Simulation summary

HSE06 run on tetragonal RbCl2 (I4/mmm) finished: formation energy = -1.40 eV per atom